{"compound": "amorphous oxide of In and Ga in the atomic ratio 1:2", "system": "O atom (bonded to 2 In and 1 Ga at 1.83 to 2.20 Å), melt-quench model no. 7, without defects", "method": "HSE06 on r2SCAN geometries", "remark": "such values missed their lab check; a learned potential made the glass; the sign means little, as η is near 1", "¹⁷O QCC (C_Q) [MHz]": 3.76}
{"compound": "amorphous In-Ga-Zn oxide (In:Ga:Zn = 1:3:2)", "system": "O atom (bonded to 2 Ga and 1 Zn; 2.96 Å from the defect) at interstitial H (charge -1; as H on metal; nearest metals Zn at 1.8 Å, In at 2.0 Å, Zn at 2.0 Å, Ga at 3.1 Å and Zn at 3.6 Å)", "method": "LAK on r2SCAN geometries", "remark": "such values missed their lab check; a learned potential made the glass; usually not the lowest form at this charge; includes a lasting rearrangement of the glass", "¹⁷O QCC (C_Q) [MHz]": 4.47}
{"compound": "a-In–Ga–Zn–O with cation ratio In:Ga:Zn = 3:2:1", "system": "O atom (bonded to 2 In and 2 Zn at 1.93 to 2.29 Å) (the higher in coupling of 2 such), melt-quench model no. 7, without defects", "method": "DFT-r2SCAN", "remark": "such values missed their lab check; a learned potential made the glass", "¹⁷O QCC (C_Q) [MHz]": 2.34, "asymmetry parameter of the nuclear quadrupole interaction": 0.85}
{"compound": "amorphous In-Ga-Zn oxide (In:Ga:Zn = 5:1:6)", "system": "O atom (bonded to 2 In and 1 Zn; 3.28 Å from the defect) at an O vacancy with one H 2.1 Å away (charge -1; as H on metal; the missing O was bonded to 2 In and 2 Zn; the metals nearest to the vacant site are In at 1.4 Å, Zn at 2.2 Å, Zn at 2.6 Å, Zn at 2.7 Å and In at 2.7 Å)", "method": "DFT-r2SCAN", "remark": "such values missed their lab check; a learned potential made the glass; the structure isn't a minimum in HSE06; it may ionize in a larger cell; metals trap two of the electrons, and in HSE06 such forms are almost never as stable as charge +1", "¹⁷O QCC (C_Q) [MHz]": 5.43, "asymmetry parameter of the nuclear quadrupole interaction": 0.54}
{"compound": "amorphous oxide of In and Zn in the atomic ratio 5:1", "system": "O atom (bonded to 4 In; to 3 In without the defect; 3.34 Å from the defect) at an O vacancy (charge +2; the missing O was bonded to 3 In and 1 Zn; nearest metals Zn at 2.1 Å, In at 2.4 Å, In at 2.5 Å, In at 2.6 Å and In at 3.1 Å)", "method": "LAK on r2SCAN geometries", "remark": "such values missed their lab check; a learned potential made the glass", "¹⁷O QCC (C_Q) [MHz]": 1.68}
{"compound": "a-In–Ga–Zn–O with cation ratio In:Ga:Zn = 2:3:1", "system": "O atom (bonded to 1 In and 2 Ga; to 1 In and 3 Ga without the defect; 2.36 Å from the defect) at an O vacancy (charge +2; the missing O was bonded to 1 In, 1 Ga and 1 Zn; nearest metals Zn at 2.3 Å, In at 2.4 Å, Ga at 2.6 Å, In at 3.0 Å and In at 3.2 Å)", "method": "HSE06 on r2SCAN geometries", "remark": "such values missed their lab check; a learned potential made the glass; includes a lasting rearrangement of the glass", "¹⁷O QCC (C_Q) [MHz]": 5.99}
{"compound": "a-In–Ga–Zn–O with cation ratio In:Ga:Zn = 1:2:1", "system": "O atom (bonded to 1 In, 1 Ga and 1 Zn at 1.84 to 2.06 Å), melt-quench model no. 8, without defects", "method": "DFT-r2SCAN", "remark": "such values missed their lab check; a learned potential made the glass", "¹⁷O QCC (C_Q) [MHz]": 5.23, "asymmetry parameter of the nuclear quadrupole interaction": 0.57}
{"compound": "amorphous In-Zn oxide (In:Zn = 1:5)", "system": "O atom (bonded to 1 In and 3 Zn; 2.99 Å from the defect) at an O vacancy (charge 0; the missing O was bonded to 1 In and 3 Zn; nearest metals Zn at 1.3 Å, Zn at 1.5 Å, Zn at 2.1 Å, In at 2.6 Å and In at 3.4 Å)", "method": "DFT-r2SCAN", "remark": "such values missed their lab check; a learned potential made the glass; includes a lasting rearrangement of the glass", "¹⁷O QCC (C_Q) [MHz]": 2.22, "asymmetry parameter of the nuclear quadrupole interaction": 0.78}
{"compound": "amorphous Ga2O3", "system": "O atom (bonded to 3 Ga at 1.84 to 1.99 Å) (the lower in coupling of 2 such), melt-quench model no. 8, without defects", "method": "HSE06 on r2SCAN geometries", "remark": "such values missed their lab check; a learned potential made the glass", "¹⁷O QCC (C_Q) [MHz]": 5.12}
{"compound": "a-In–Ga–Zn–O with cation ratio In:Ga:Zn = 4:1:1", "system": "O atom (bonded to 2 In and 2 Zn at 1.96 to 2.24 Å), melt-quench model no. 6, without defects", "method": "DFT-r2SCAN", "remark": "such values missed their lab check; a learned potential made the glass", "¹⁷O QCC (C_Q) [MHz]": -1.02, "asymmetry parameter of the nuclear quadrupole interaction": 0.69}
{"compound": "a-In–Ga–Zn–O with cation ratio In:Ga:Zn = 1:4:1", "system": "O atom (bonded to 2 Ga and 1 Zn; 3.33 Å from the defect) at interstitial H (charge -1; as H on metal; nearest metals Zn at 1.8 Å, In at 1.9 Å, Ga at 2.9 Å, Zn at 2.9 Å and In at 3.1 Å)", "method": "LAK on r2SCAN geometries", "remark": "such values missed their lab check; a learned potential made the glass; usually not the lowest form at this charge", "¹⁷O QCC (C_Q) [MHz]": 4.47}
{"compound": "a-In–Ga–Zn–O with cation ratio In:Ga:Zn = 2:1:3", "system": "O atom (bonded to 1 In, 2 Ga and 1 Zn; 2.96 Å from the defect) at an O vacancy holding one H (charge -1; as H on metal; the missing O was bonded to 3 In; nearest metals In at 2.1 Å, In at 2.6 Å, In at 2.6 Å, Ga at 2.6 Å and Ga at 3.1 Å)", "method": "HSE06 on r2SCAN geometries", "remark": "such values missed their lab check; a learned potential made the glass; the structure isn't a minimum in HSE06; it may ionize in a larger cell; metals trap two of the electrons, and in HSE06 such forms are almost never as stable as charge +1", "¹⁷O QCC (C_Q) [MHz]": -2.43}
{"compound": "amorphous Ga-Zn oxide (Ga:Zn = 2:1)", "system": "O atom (bonded to 2 Ga and 1 Zn; 3.83 Å from the defect) at an O vacancy holding one H (charge +1; as H on metal; the missing O was bonded to 3 Ga; nearest metals Ga at 1.8 Å, Ga at 1.9 Å, Ga at 2.8 Å, Ga at 3.5 Å and Ga at 3.7 Å)", "method": "DFT-r2SCAN", "remark": "such values missed their lab check; a learned potential made the glass; includes a lasting rearrangement of the glass", "¹⁷O QCC (C_Q) [MHz]": 5.37, "asymmetry parameter of the nuclear quadrupole interaction": 0.53}
{"compound": "a-In–Ga–Zn–O with cation ratio In:Ga:Zn = 2:1:2", "system": "O atom (bonded to 2 In and 1 Ga; 3.32 Å from the defect) at an O vacancy holding one H (charge +1; as H on metal; the missing O was bonded to 1 In and 3 Zn; nearest metals Zn at 1.9 Å, Zn at 2.3 Å, Zn at 2.5 Å, In at 2.8 Å and Zn at 3.8 Å)", "method": "DFT-r2SCAN", "remark": "such values missed their lab check; a learned potential made the glass", "¹⁷O QCC (C_Q) [MHz]": 4.47, "asymmetry parameter of the nuclear quadrupole interaction": 0.80}
{"compound": "amorphous InGaZnO4 (cooled at 3 K/ps)", "system": "O atom (bonded to 1 In, 1 Ga and 1 Zn; 2.50 Å from the defect) at an O vacancy (charge +2; the missing O was bonded to 1 In, 1 Ga and 1 Zn; nearest metals In at 2.1 Å, Ga at 2.4 Å, Zn at 2.7 Å, Ga at 3.6 Å and Ga at 3.7 Å)", "method": "HSE06 on r2SCAN geometries", "remark": "such values missed their lab check; a learned potential made the glass; includes a lasting rearrangement of the glass", "¹⁷O QCC (C_Q) [MHz]": 5.36}
{"compound": "amorphous In-Zn oxide (In:Zn = 1:2)", "system": "O atom (bonded to 1 In and 4 Zn; to 1 In and 3 Zn without the defect; 3.03 Å from the defect) at an O vacancy holding one H (charge -1; as H on metal; the missing O was bonded to 4 Zn; nearest metals Zn at 1.7 Å, Zn at 1.8 Å, Zn at 2.3 Å, Zn at 3.2 Å and Zn at 3.4 Å)", "method": "HSE06 on r2SCAN geometries", "remark": "such values missed their lab check; a learned potential made the glass; it may ionize in a larger cell; metals trap two of the electrons, and in HSE06 such forms are almost never as stable as charge +1; includes a lasting rearrangement of the glass", "¹⁷O QCC (C_Q) [MHz]": -3.46}
{"compound": "amorphous oxide of Ga and Zn in the atomic ratio 1:5", "system": "O atom (bonded to 1 Ga and 3 Zn at 1.88 to 2.02 Å), melt-quench model no. 7, without defects", "method": "DFT-r2SCAN", "remark": "such values missed their lab check; a learned potential made the glass", "¹⁷O QCC (C_Q) [MHz]": -3.34, "asymmetry parameter of the nuclear quadrupole interaction": 0.30}
{"compound": "amorphous oxide of Ga and Zn in the atomic ratio 1:1", "system": "O atom (bonded to 1 Ga and 2 Zn; 3.86 Å from the defect) at interstitial H (charge -1; as a hydroxyl; nearest metals Zn at 2.6 Å, Ga at 2.6 Å, Zn at 2.7 Å, Zn at 2.8 Å and Ga at 2.9 Å)", "method": "HSE06 on r2SCAN geometries", "remark": "such values missed their lab check; a learned potential made the glass; metals trap two of the electrons", "¹⁷O QCC (C_Q) [MHz]": 5.27}
{"compound": "a-In–Ga–Zn–O with cation ratio In:Ga:Zn = 1:3:6", "system": "O atom (bonded to 2 Ga and 1 Zn; 2.78 Å from the defect) at an O vacancy holding one H (charge +1; as H on metal; the missing O was bonded to 4 Zn; nearest metals Zn at 2.0 Å, Zn at 2.0 Å, Zn at 2.9 Å, Zn at 2.9 Å and Zn at 3.3 Å)", "method": "LAK on r2SCAN geometries", "remark": "such values missed their lab check; a learned potential made the glass", "¹⁷O QCC (C_Q) [MHz]": 4.69}
{"compound": "amorphous oxide of In and Zn in the atomic ratio 2:1", "system": "O atom (bonded to 3 In; to 4 In without the defect; 2.43 Å from the defect) at an O vacancy holding one H (charge +1; as H on metal; the missing O was bonded to 4 In; nearest metals In at 2.1 Å, In at 2.2 Å, In at 2.4 Å, In at 2.8 Å and Zn at 3.7 Å)", "method": "DFT-r2SCAN", "remark": "such values missed their lab check; a learned potential made the glass; the structure isn't a minimum in HSE06", "¹⁷O QCC (C_Q) [MHz]": 5.12, "asymmetry parameter of the nuclear quadrupole interaction": 0.48}
{"compound": "a-In–Ga–Zn–O with cation ratio In:Ga:Zn = 5:1:3", "system": "O atom (bonded to 2 In, 1 Ga and 1 Zn; 3.59 Å from the defect) at interstitial H (charge -1; as a hydroxyl; nearest metals Ga at 2.3 Å, Zn at 2.4 Å, In at 2.7 Å, Zn at 2.8 Å and In at 2.9 Å)", "method": "LAK on r2SCAN geometries", "remark": "such values missed their lab check; a learned potential made the glass; it may ionize in a larger cell; metals trap two of the electrons, and in HSE06 such forms are almost never as stable as charge +1; includes a lasting rearrangement of the glass", "¹⁷O QCC (C_Q) [MHz]": 2.29}
{"compound": "amorphous oxide of In and Ga in the atomic ratio 1:5", "system": "O atom (bonded to 3 Ga; 3.82 Å from the defect) at interstitial H (charge +1; as a hydroxyl; nearest metals Ga at 2.3 Å, Ga at 2.5 Å, Ga at 2.7 Å, In at 2.9 Å and In at 3.1 Å)", "method": "HSE06 on r2SCAN geometries", "remark": "such values missed their lab check; a learned potential made the glass", "¹⁷O QCC (C_Q) [MHz]": 5.18}
{"compound": "amorphous oxide of In and Ga in the atomic ratio 2:1", "system": "O atom (bonded to 2 In and 2 Ga at 1.88 to 2.46 Å), melt-quench model no. 7, without defects", "method": "HSE06 on r2SCAN geometries", "remark": "such values missed their lab check; a learned potential made the glass", "¹⁷O QCC (C_Q) [MHz]": 3.74}
{"compound": "amorphous Ga-Zn oxide (Ga:Zn = 5:1)", "system": "O atom (bonded to 3 Ga at 1.83 to 2.05 Å), defect-free, quenched sample 6", "method": "HSE06 on r2SCAN geometries", "remark": "such values missed their lab check; a learned potential made the glass", "¹⁷O QCC (C_Q) [MHz]": 6.03}
{"compound": "amorphous In-Ga oxide (In:Ga = 3:1)", "system": "O atom (bonded to 4 In; 3.59 Å from the defect) at an O vacancy (charge +2; the missing O was bonded to 3 In and 1 Ga; nearest metals Ga at 2.0 Å, In at 2.3 Å, In at 2.7 Å, In at 2.8 Å and In at 3.1 Å)", "method": "LAK on r2SCAN geometries", "remark": "such values missed their lab check; a learned potential made the glass", "¹⁷O QCC (C_Q) [MHz]": 2.10}
{"compound": "amorphous oxide of In and Ga in the atomic ratio 1:1", "system": "O atom (bonded to 3 In; 3.28 Å from the defect) at an O vacancy (charge 0; the missing O was bonded to 3 In and 1 Ga; nearest metals Ga at 1.6 Å, In at 2.1 Å, In at 2.3 Å, In at 2.6 Å and In at 3.2 Å)", "method": "LAK on r2SCAN geometries", "remark": "such values missed their lab check; a learned potential made the glass; the sign means little, as η is near 1", "¹⁷O QCC (C_Q) [MHz]": -4.14}
{"compound": "a-In–Ga–Zn–O with cation ratio In:Ga:Zn = 4:2:3", "system": "O atom (bonded to 3 In; to 3 In and 1 Zn without the defect; 2.76 Å from the defect) at an O vacancy holding two H (charge 0; as two H on metals; the missing O was bonded to 1 In, 1 Ga and 2 Zn; nearest metals Ga at 1.6 Å, Zn at 1.9 Å, In at 2.5 Å, Zn at 2.7 Å and Zn at 3.4 Å)", "method": "HSE06 on r2SCAN geometries", "remark": "such values missed their lab check; a learned potential made the glass", "¹⁷O QCC (C_Q) [MHz]": 4.65}